- rhombohedral CoCu2Ni2 [R3m], -1.5% biaxial strain in the (0001) plane: DFT (PBEsol) D(E) averaged from about 0.2 eV below to about 0.2 eV above E_F 0.924 states/eV per atom, near-E_F spin polarization -51.06 %, highest spin moment of any atom 1.601 Bohr magnetons, energy difference ΔE with respect to the unstrained lattice 6.736 meV/atom, average of the two in-plane principal stresses (tension taken as positive) -7.061 GPa